a-HfO2 with 6.7 F/nm², reaction [C2H6N]* + MoCl5 → Cl* + [C2H6N]MoCl4 at a full inhibitor layer of (dimethylamino)trimethylsilane (bound by SiMe3(NMe2) + F* → C2H6N* + SiC3H9F; 2.5 per nm²), 1.19 nm² cell, gas at 10 Pa; transition-state theory on rev-vdW-DF2//r2SCAN+rVV10 (remark: not checked against measurements; an unconfirmed saddle; in the adsorbed product the ligand only bridges to the surface; one patch of a glass that a learned potential made; other bonds change too; the slab has a lower form; with estimated vibrations); common logarithm of the rate coefficient for the reverse process (per second) at 400 °C 0.3
SiO2(101) (α-cristobalite, 4.9 single SiOH/nm²), reaction Mo(CO)6 → Mo(CO)5* + CO, 1.63 nm² cell, gas at 10 Pa; transition-state theory on r2SCAN+rVV10 (remark: this method missed its lab check on sticking probabilities); activation energy for reaction out of the adsorbed state from the Arrhenius equation at 250 °C 1.30 eV; log10 of the attempt frequency for reaction from the adsorbed state in s⁻¹ at 250 °C 13.0; log10 of the rate constant from the adsorbed state in s⁻¹ at 250 °C 0.5; common logarithm of the rate coefficient for the reverse process (per second) at 250 °C 6.6; decadic logarithm of the reaction probability per incident molecule at 250 °C -11.9
F/TiN(111) (1 ML, adsorbed at the next-layer N sites), reaction F* + MoO2Cl2 → MoO2FCl2* (bound by one of its O in the place of that F), 0.93 nm² cell; RPBE//r2SCAN+rVV10 (remark: r2SCAN+rVV10 missed its lab check on barriers; a higher saddle may lie on the way; the saddle may be that of another motion); energy of the transition state with respect to the separated reactants 1.16 eV
bare Ru(0001), H2O adsorbed on a full inhibitor layer of chlorotrimethylsilane (bound by SiMe3Cl → SiC3H8Cl* + ½ H2; 2.5 per nm²), 1.57 nm² cell, gas at 10 Pa; transition-state theory on optB88-vdW//r2SCAN+rVV10 (remark: r2SCAN+rVV10 missed its lab check on layers' densities and losses; includes a rearrangement of the surface; some of the layer's molecules broke further as it was packed); log₁₀ of the equilibrium fractional surface coverage of the undissociated molecule at 250 °C, reactions excluded -7.7
clean W(110), reaction Ru(tmm)(CO)3 → Ru(tmm)(CO)2* + CO* (Ru(tmm)(CO)3 = tricarbonyl(trimethylenemethane)ruthenium) at a full inhibitor layer of butanal (bound by butanal → C4H7O* + ½ H2; 4.0 per nm²), less one molecule per cell,, 1.48 nm² cell, gas at 10 Pa; transition-state theory on optB88-vdW//r2SCAN+rVV10 (remark: not checked against measurements; from a constrained structure, not a true saddle; the inhibitors move aside, over an unknown barrier; the rate leaves out the wait in a deeper state, so may be far too fast; the top may be a constrained point on the way into the layer; the top may be too high; with estimated vibrations); log10 of the rate constant from the adsorbed state in s⁻¹ at 250 °C -2.0; common logarithm of the rate coefficient for the reverse process (per second) at 250 °C -12.4; decadic logarithm of the reaction probability per incident molecule at 250 °C -10.4